- As-Se-Ge glass (33 at.% Se and 29 at.% Ge, balance As): r2SCAN+rVV10 (remark: a learned potential made the glass) mass density ρ_m 4.75 g/cm³
- Te-Sn-Se glass (15 at.% Sn and 7 at.% Se, balance Te): r2SCAN+rVV10 (remark: a learned potential made the glass; this method failed its lab check; its conductivities tend to be low) thermal conductivity at 100 K from Allen-Feldman theory 0.136 W/mK, thermal conductivity at 150 K from Allen-Feldman theory 0.141 W/mK, thermal conductivity at 200 K from Allen-Feldman theory 0.142 W/mK, thermal conductivity at 250 K from Allen-Feldman theory 0.143 W/mK, thermal conductivity at 400 K from Allen-Feldman theory 0.144 W/mK, thermal conductivity at 500 K from Allen-Feldman theory 0.145 W/mK